1. amorphous In-Ga oxide (In:Ga = 1:1), O atom (bonded to 3 In and 1 Ga; 3.15 Å from the defect) at an O vacancy with one H 3.4 Å away (charge -1; as H on metal; the missing O was bonded to 3 In and 1 Ga; the metals nearest to the vacant site are In at 1.5 Å, In at 2.0 Å, Ga at 2.2 Å, In at 3.3 Å and Ga at 3.6 Å): DFT-r2SCAN (remark: such values missed their lab check; a learned potential made the glass; metals trap two of the electrons, and in HSE06 such forms are almost never as stable as charge +1) nuclear quadrupole coupling constant C_Q of ¹⁷O 2.34 MHz, EFG asymmetry parameter η 0.48